DFT results

Crystal; System; Theory; Remark; Initial-state Zn 1s binding-energy shift (relative to its element's mean in the defect-free film) [eV]; Initial-state Zn 1s binding-energy shift (relative to the same atom without the defect) [eV]
amorphous Ga-Zn-O with Ga:Zn = 1:1; "Zn atom (bonded to 4 O; 3.73 Å from the defect) at an O vacancy holding one H (charge +1; as H on metal; the missing O was bonded to 1 Ga and 3 Zn; nearest metals Zn at 1.9 Å, Zn at 1.9 Å, Ga at 2.0 Å, Zn at 2.4 Å and Zn at 3.7 Å)"; r²SCAN; "not checked against measurements; a learned potential made the glass; without the cell's charged background, about 0.2 eV higher per unit of positive charge; with the core hole its sign may differ"; -0.17; 0.05